DFT results

## ordered Mg0.6Zn0.4O (R-3m), under 4 GPa pressure
LAK results
directionally averaged hole effective mass (harmonic mean): 1.259 m_e

## CuMnO2 (P-1)
PBE results
remark: doubtful
directionally averaged hole effective mass (harmonic mean): 3.161 m_e